Calculated properties

HfZrNiSi3 (Amm2), on the lattice of HfTiNiSi3 by PBEsol+DMFT → largest lasting moment of a d shell in the paramagnet 0.064 μB, largest instantaneous moment of a d shell 1.025 μB, mass enhancement of the quasiparticles 1.095
PtPdTi6 (Pm-3), (110) plane strained biaxially by +2.25% by r2SCAN meta-GGA → density of states within about 0.2 eV of the Fermi level 1.215 states/eV per atom, energy relative to the unstrained cell 9.099 meV/atom, mean in-plane stress, positive in tension 4.025 GPa
WAl2O6 (P-31m), -3.6% equibiaxial strain in (0001), other strain components zero by r2SCAN+D3(BJ)-ATM → energy relative to the unstrained cell 52.31 meV/atom, mean in-plane stress, positive in tension -27.20 GPa
VZn2N3 (Cmc21) by DFT (PBEsol) (remark: without LO-TO splitting) → top optical phonon 821 cm⁻¹
Al2Rh3Fe (P4/mmm), under uniaxial strain of +1.5% in the [100] direction by HISS → computed band gap 0.00 eV
PbB2O3F2 (P31m) by rVV10 → elastic constant C44 39.36 GPa, Poisson's ratio (Hill average) 0.206
GaIn2As2Sb (P-3m1) by PET-MAD-S 1.6 (machine-learned potential) → lowest optical phonon at the zone centre (negative if imaginary) 45.44 cm⁻¹
Cs2SiCl5Br (I4mm), using the Cs2GeCl5Br cell parameters by PBEsol+D3 → computed smallest direct gap 2.723 eV